DFT results

We ran r2SCAN+D3(BJ) on rock-salt SiC (remark: doubtful: it includes the strain energy of another functional's geometry) and found that its energy relative to the Pmma structure is -109.7 meV/atom.